First-principles data

We ran HISS on the H-decorated V_O near the interface of SiO<sub>2</sub> on Si<sub>0.75</sub>Ge<sub>0.25</sub>(001) strained to match Si (within non-crystalline SiO<sub>2</sub>, 5.6 Å from interface no. 1) (remark: one site in one model; the same calculation in HSE06 missed its lab check) and found that its transition level above valence band of Si0.75Ge0.25 (+1/0) is 0.61 eV.
We ran HSE06 on Pt on Si's site near the interface of pseudomorphic Si0.75Ge0.25 on Si(001) (2.1 Å inside the Si<sub>0.75</sub>Ge<sub>0.25</sub> layer from interface no. 1, 4-fold Si coordination) (remark: one site in one model; one charge is only metastable) and found that its transition level above valence band of Si0.75Ge0.25 (+2/+1) is -0.19 eV, its transition level below conduction band of Si0.75Ge0.25 (+2/+1) is 1.10 eV, its transition level above valence band of Si (+2/+1) is 0.07 eV, its transition level below conduction band of Si (+2/+1) is 1.05 eV, its transition level above valence band of Si0.75Ge0.25 (+1/0) is -0.01 eV and its transition level below conduction band of Si0.75Ge0.25 (+1/0) is 0.92 eV.